Computed values

According to LDA, trigonal Al3Co2 [#164] has a density of states within about 0.4 eV of the Fermi level of 0.738 states/eV per atom.
According to PBEsol, a slab model of the (100) surface of ZrMn2Ge2 (about 8 Å thick (on the ordered crystal's own axes), with Ni for the outermost Mn) has a net magnetic moment of 0.44 μB/atom.
According to vdW-DF2, the (100) face of tetragonal AgLaOSe [#129] (6.1 Å film) has a surface energy of 0.84 J/m2.
At the r2SCAN+rVV10 level, the (100) face of tetragonal NiCs2Cl5 [#107] (18.0 Å film) shows a largest spin moment on one atom of 0.853 μB.
At the HSE06 level, the (10-10) face of hexagonal Al3AuLa3Si2 [#189] (6.2 Å film) (remark: doubtful: it includes the strain energy of another functional's geometry) shows a surface energy of 0.97 J/m2.
According to r2SCAN+D3(BJ), monoclinic InSbSe [#8] has a calculated band gap of 1.21 eV.
At the HSE06 level, substitutional fluorine on the oxygen site (FO) (next to 1 Hf and 2 Ti) in orthorhombic Ti2HfGeO8 [#71] (1 in 32) shows a calculated widest gap near the Fermi level of 2.557 eV, a calculated gap between filled and empty levels of 0.992 eV, a net spin moment of the cell of 1 μB and a largest spin moment on one atom of 0.348 μB.
According to MGGAC, the (100) face of tetragonal Cu2AgMg [#119] (3.8 Å film) has a density of states within about 0.2 eV of the Fermi level of 0.395 states/eV per atom.